{"compound": "In2GaAl2As5", "space_group": "R3m", "system": "(11-20) surface, 8.4 Å film", "method": "PBE", "valence band maximum below the vacuum level [eV]": 5.1}
{"compound": "FeCo2NiB2 (iron cobalt nickel boride)", "space_group": "#42", "method": "BLYP", "remark": "doubtful: it includes the strain energy of another functional's geometry", "heat of formation [eV atom⁻¹]": -0.1}
{"compound": "CdCs4AsP(11-20)", "space_group": "#160", "system": "12.4 Å film", "method": "r2SCAN", "electron affinity χ [eV]": 1.5}
{"compound": "In3AlSb4 (indium aluminum antimonide)", "space_group": "#25", "method": "PBE", "V/N [Å3/atom]": 35}